DFT results

formula & space group & case & functional & remark & result \\
\hline
tetragonal GaAg₂BO₄ & #82 & - & r2SCAN & - & maximum polar LO phonon wavenumber 954 1/cm \\
orthorhombic TiCa₂O₄ & #70 & holes in the valence band & HSE06+SOC & - & thermoelectric power at 600 K and a carrier density of 1e+18 cm⁻³ 789 uV/K; thermoelectric power at 600 K and a carrier density of 1e+19 cm⁻³ 591 uV/K; thermoelectric power at 600 K and a carrier density of 1e+20 cm⁻³ 393 uV/K; thermoelectric power at 600 K and a carrier density of 1e+21 cm⁻³ 196 uV/K \\
cubic BiRhHf & #216 & - & r2SCAN & - & maximum thickness-shear electromechanical coupling coefficient k² 1.2 %; max. e31,f (clamped film) 0.46 C/m²; highest figure of merit for piezoelectric energy harvesting 0.97 GPa \\
cubic IrNiBa₂O₆ & #225 & at 300 K & r²SCAN+U & - & κ_ph 6.7 W/(m K); isotopically pure κ_ph 6.8 W/(m K); phonon thermal conductivity for a grain size of 100 nm 4.7 W/(m K); lattice thermal diffusivity α_L 2.6 mm²/s; C_V/V 2.61 MJ/(m³ K); C_v-weighted anharmonic phonon linewidth as % of frequency 1.6 \\
orthorhombic RbAs & #19 & - & r²SCAN+rVV10 & without LO-TO splitting & highest Γ-point phonon frequency 209 1/cm \\
RbPt(SO4)2 & P-1 & at 600 K & r2SCAN & - & third- to second-order force ratio F_3/F_2 in percent at classical thermal displacements 20; Γ_4ph as a percentage of Γ_total for heat-carrying phonons 29; coherence contribution to lattice thermal conductivity in percent 38 \\
Na2Mg(CO3)2 & R-3 & at 300 K & r2SCAN & - & frequency at which the normalised accumulated lattice thermal conductivity reaches 50% 84 1/cm; frequency at which the normalised accumulated lattice thermal conductivity reaches 90% 227 1/cm \\
tetragonal In₂Ir₂Sr & #139 & - & PBEsol+SOC & - & electrical resistivity at 300 K 23.0 micro-ohm cm \\
monoclinic Ga₂Ag₂Te₃Se & #5 & - & HSE06+SOC & - & undoped electrical conductivity over relaxation time along the best-conducting direction at 600 K 5.2e-05 ×10¹⁸ per Ω m s; undoped electrical conductivity over relaxation time along the best-conducting direction at 900 K 0.0037 ×10¹⁸ per Ω m s; undoped conductivity-to-relaxation-time ratio in the second most conductive principal direction at 600 K 4.7e-05 ×10¹⁸ per Ω m s; undoped conductivity-to-relaxation-time ratio in the second most conductive principal direction at 900 K 0.0034 ×10¹⁸ per Ω m s; undoped electrical conductivity over relaxation time along the third principal axis at 600 K 4.4e-05 ×10¹⁸ per Ω m s; undoped electrical conductivity over relaxation time along the third principal axis at 900 K 0.0032 ×10¹⁸ per Ω m s \\
RbYbO2 & R-3m & - & r2SCAN & - & total magnetic moment per atom 0.25 μB/atom \\
vacancy-ordered double perovskite Cs2TcCl6 & Fm-3m & - & r²SCAN+rVV10 & - & average frequency weighted by the Cs partial VDOS 60 1/cm; average frequency weighted by the Tc partial VDOS 192 1/cm; average frequency weighted by the Cl partial VDOS 175 1/cm \\
SrNi2P4 & Fddd & - & r2SCAN & - & formation energy from the elements -0.73 eV/atom \\